First-principles data

Q: What does r²SCAN+rVV10 give for RbNpS2 (R-3m)?
A: The V/N is 28.7 A^3/atom.

Task: estimate the r2SCAN result for Ag7IrF12 (P-1).
Answer: V/N 14.0 A^3/atom

Q: What does r²SCAN+U give for MnGaMoO6 (P42nm)?
A: The V/N is 10.1 A^3/atom.

Q: What does r²SCAN+rVV10 give for CsLiMnTe2 (I-4m2)?
A: The V/N is 31.8 A^3/atom.